{"formula": "α-germanium telluride", "sg": "R3m", "case": "Ni in an interstitial position (Ni_i)", "xc": "DD-RSH-CAM", "distance from the Ni atom to its nearest neighbour, Te (charge +2) [Å]": 2.68, "distance from the Ni atom to its nearest neighbour, Te (charge +1) [Å]": 2.62}